DFT results

In2AsP [Cm, monoclinic] | r²SCAN | formation energy from the elements: -0.4 eV/atom